Calculated properties

Crystal	System	Functional	Remark	Result
the reaction SiH4* → SiH3* + H* on Mo(321) precovered with 5.4 Si per nm²	1.11 nm² cell	rev-vdW-DF2	this method missed its lab check on clean surfaces' barriers	transition-state energy relative to the gas-phase reactant -1.57 eV
bond-breaking step H2O* → OH* + hydrogen adatom on ruthenium (0001) with a preadsorbed PF3 density of 2.9 nm⁻²	supercell area of 1.02 nm²	rev-vdW-DF2	this method missed its lab check on clean surfaces' barriers; any barrier to entering the layer is left out	transition-state energy relative to the gas-phase reactant 0.18 eV
the reaction Rh(CH2CHCHCH2)(Cp)* → Rh(cyclo[CCHCHCHCH])(CH2CHCHCH2)* + H* on Rh(111) precovered with 5.7 NH per nm²	1.57 nm² cell	rev-vdW-DF2	this method missed its lab check on clean surfaces' barriers	transition-state energy relative to the gas-phase reactant -0.59 eV; transition-state energy relative to that on the clean surface, both referenced to the gas phase 1.70 eV
the reaction IrCp(CO)2* → Ir(cyclo[CCHCHCHCH])(CO)2* + H* on Ir(211) precovered with 7.7 O per nm²	1.82 nm² cell	r2SCAN+rVV10//rev-vdW-DF2	the same calculation in rev-vdW-DF2 missed its lab check on clean surfaces' barriers; further bonds break past the saddle	transition-state energy relative to the gas-phase reactant -2.29 eV; transition-state energy relative to that on the clean surface, both referenced to the gas phase 2.53 eV